Computed values

Task: estimate the r²SCAN result for La2Ir3Al (space group R-3m).
Answer: E_form -0.87 eV/atom

Task: estimate the derived from HSE06, and from the study of self-trapping (r²SCAN, with the carrier's self-interaction removed), with any spin-orbit correction result for BiTa7O19 (space group P-6c2).
Answer: theoretical Eg (incl. any SOC shift) − STH level depth 2.25 eV